{"formula": "In₄Rb₅I₉", "sg": "P4/mmm", "xc": "r2SCAN+rVV10", "E_form [eV/atom]": -1.15}
{"formula": "MgWO₄·H₂O", "sg": "Pnma", "xc": "r2SCAN", "mass per unit volume [g/cm3]": 4.55, "energy above the lowest-energy combination of other phases [meV per atom]": 30, "energy of cohesion [eV/atom]": 5.26}
{"formula": "Sr10Ni5O19", "sg": "Immm", "case": "neutral O vacancy", "xc": "r2SCAN", "total magnetic moment change ΔM upon vacancy formation [Bohr magnetons]": -0.20}
{"formula": "Ti7Ge16WO48", "sg": "P1", "xc": "HSE06", "E_form [eV/atom]": -2.10}